formula  case  theory  remark  activation barrier relative to the adsorbed state [eV]  transition-state energy relative to the separated reactants [eV]
α-quartz SiO2(0001) with 9.7 geminal silanols per nm²  etch step (*O)2SiF2 + HF(g) + NH3(g) → (*O)SiF3 + *OH + NH3(g) (HF breaking the Si-O back bond, with NH3 as the proton's relay), 1.44 nm² cell  HSE06-D3(BJ)//r2SCAN+rVV10  r2SCAN+rVV10 missed its lab check on barriers; a barrierless path may exist; a higher saddle may lie on the way; the saddle covers only a later part of the step  1.19  -0.30